Task: estimate the transition-state theory on HSE06-D3(BJ)//r²SCAN+rVV10 result for HfCl4 adsorbed on a full inhibitor layer of 1,3-diisopropylimidazol-2-ylidene (bound by IiPr + H* → C9H17N2*; 0.7 per nm²) on non-crystalline SiO2 with 4.1 surface OH groups per square nanometer (surface cell area 1.45 nm², p = 10 Pa) (remark: not checked against measurements; one patch of a glass that a learned potential made; the slab has a lower form; with estimated vibrations).
Answer: log₁₀ of the equilibrium fractional surface coverage of the undissociated molecule at 250 °C, reactions excluded 0.0